DFT results

At the rev-vdW-DF2//r2SCAN+rVV10 level, the reaction Ag* + Cl* + HCOOH(g) → Ag vacancy + Ag(HCOO)(g) + HCl(g) at a top Ag atom (originally bonded to 4 Cl) on AgCl(100) surface (1.81 nm² cell) (remark: r2SCAN+rVV10 missed its lab check on which materials etch; the whole slab distorted, so it may not be the real surface) shows an overall energy of reaction per atom etched of 2.95 eV.
At the HSE06 ΔSCF on r2SCAN+rVV10 geometries level, a surface O atom (bonded to H and Al, and to Hf of the adsorbate; donating an H bond to O; 0.1 Å above the adsorbate-free surface's top heavy atom) beside intact adsorbed Hf(NMe2)4 on (0001) face of AlN with three quarters of its outermost aluminum atoms bound to OH and the remainder to H2O (coverage 1.00 per nm²) (remark: its lab check passed, but had no case like this; the slab has an unscreened polarization field; the surface is metastable, as it has a lower form; the slab's own field lowers the top's lines by roughly 0.55 eV against the substrate's; at best metastable, as a reacted form is lower) shows an O 1s BE (vs. E_vac of the adsorbate-free surface, one-point calibration to experiment) of 536.14 eV.
At the PBE0-D3(BJ)/SMD//B3LYP-D4 level, the aqueous-phase reaction between HF and Si(OH)3(SiH(SiH3)2) producing SiF(OH)3 and SiH2(SiH3)2 (undissociated molecules at 1 mol/L in pure water, no explicit solvent) (remark: checked against only a few measurements; the continuum hydrates HF too weakly) shows a free-energy change ΔG from reactants to products at 25 °C of -133.4 kJ/mol.
According to LAK with a full core hole on r2SCAN geometries, an O atom (neighbours Ga at 1.85 Å (which has 4 O), Ga at 1.86 Å (4 O), In at 2.21 Å (4 O)) in indium gallium oxide (amorphous, 2 In per 1 Ga) (defect-free, quenched sample 1, 1 eV broadening, energy scale calibrated to ZnO's measured peak) (remark: such values missed their lab check; a learned potential made the glass) has an O K-edge absorption onset at a cross section of 0.25 Mb of 532.46 eV, a spectral centroid E_c of the oxygen K-edge absorption in the range 528 to 548 eV of 538.50 eV, an oxygen K-edge absorption peak energy (1st of 3 peaks) of 534.4 eV, an O K-edge NEXAFS peak energy (2nd peak out of 3) of 537.1 eV and an O K-edge absorption peak energy (3rd of 3 peaks) of 545.0 eV.
At the r2SCAN on r2SCAN+rVV10 geometries level, a surface Ti atom (bonded to 5 O, and to I of the adsorbate; 1.6 Å below the adsorbate-free surface's top heavy atom; one of 3 alike) beside intact adsorbed HfI4 on hydroxyl-covered anatase TiO2(001) with a terminal OH density of 4.7 × 10¹⁴ cm⁻² (coverage 0.78 per nm²) (remark: the real surface's full reconstruction is left out) shows a Bader effective charge of titanium in the ground state of 2.29 e and a max–min spread in initial-state Ti 2p3/2 chemical shifts among like atoms of 0.38 eV.
At the PBEsol on r2SCAN geometries level, a beryllium interstitial (Be_{i}) in NV [P-6m2] (remark: not checked against measurements; a structure wasn't relaxed in its final electronic state) shows a heat of solution of Be from bulk beryllium of 1.96 eV.
According to r2SCAN+rVV10, P [Cmce] (black-phosphorus-type structure, axes a < c < b, in tension along [010], other stresses relaxed) (remark: past the first instability in r2SCAN+rVV10) has a strain energy at 7.5% tensile strain of 11.3 meV/atom, a strain energy at 10% tensile strain of 17.7 meV/atom, a strain energy at 12.5% tensile strain of 24.3 meV/atom and a strain energy at 15% tensile strain of 30.8 meV/atom.
According to HSE06, substitutional silver on the gallium site (Ag_{Ga}) in 3C-GaP (net spin 3 μB at charge +1 and 2 μB at charge 0) (remark: the spin is unsure) has a ΔQ (+1/0) of 1.97 amu^½ Å and a maximum atomic displacement between charge states +1 and 0 of 0.07 Å.
According to r2SCAN+rVV10, the reaction P=O + HCl → P(Cl)-OH of one molecule with one P=O bond in P2O5-SiO2 glass with an atomic ratio Si:P of 8:1 (model composition Si32P4O74) (at one 1.45 Å bond picked for a low transition state, with the attacked P bonded to 4 O, and the double bond's O to 1 P, at the transition state) (remark: the glass is a bond-switching model; the highest of 2 saddles) has a QTAIM charge of the attacked P center of 3.57 e, a double-bond O Bader charge of -1.40 e, a q_Bader(Cl of the molecule) of -0.60 e and a transferred-H Bader charge of 0.68 e.
According to PBE0-D3(BJ)/SMD//B3LYP-D4, Si–N bond cleavage in Si(CH3)(OH)2-NHSiH3 (a cluster model of SiCN) by H2F3⁻ in aqueous solution (3 further explicit waters, etchant at 1 mol/L, an alternative to the lowest path found, associative path) (remark: this method missed its lab check; ωB97M-V's Si-N barriers are far below those from measured etch rates) has a maximum Gibbs energy rise from the reactants or any minimum to a later transition state at 25 °C of 61.2 kJ/mol.
At the HSE06 level, a missing nitrogen atom with 2 added fluorine atoms near the GaN(1-100)/SiO2 interface (0.5 Å into the GaN from interface 1) (remark: one site in one model; one charge is only metastable; this method missed its lab check) shows a +1/0 CTL relative to the GaN VBM of 3.36 eV.
At the r2SCAN+rVV10 level, the band of the antisymmetric Si-N stretch of N bonded to Hf and two Si (one mode per cell) at the reacting site before the step N-HfCl3* + N2H4 → N-HfCl2(NHNH2)* + HCl (earlier: HfCl4 binds at N-H and loses Cl as HCl) on (0001) surface of β-Si3N4 bearing 6.0 NH2 and 6.0 NH per square nanometer (1.5 nm² cell) (remark: such values missed their lab check in r2SCAN+rVV10) shows a vibrational frequency in the harmonic approximation of 1045 cm⁻¹ and a vibrational wavenumber in the harmonic approximation with hydrogen exchanged for deuterium of 1044 cm⁻¹.